the reaction cyclo[CH(CH3)CH2CH2CH2CH2]* → cyclo[C(CH3)CH2CH2CH2CH2]* + H* on Rh(100) | harmonic transition-state theory on RPBE//rev-vdW-DF2 (remark: the reactant is unbound in this method, so this means little) | log10 k_fwd (s⁻¹) at 200 °C 2.9 | log10 k_fwd (s⁻¹) at 300 °C 4.5 | log10 k_fwd (s⁻¹) at 400 °C 5.7
Al(acac)(CH3)* → Al(CH3)* + acac* on Ru(10-11), acac: acetylacetonate | harmonic transition-state theory on optB88-vdW//rev-vdW-DF2 (remark: the same calculation in rev-vdW-DF2 missed its lab check on barriers; the barrier may be too low, as DFT didn't follow the whole path) | log10 k_fwd (s⁻¹) at 200 °C 1.4 | log10 k_fwd (s⁻¹) at 300 °C 3.6 | log10 k_fwd (s⁻¹) at 400 °C 5.1 | log10 of the reverse reaction rate per site in s⁻¹ at unit coverages and 300 °C 7.0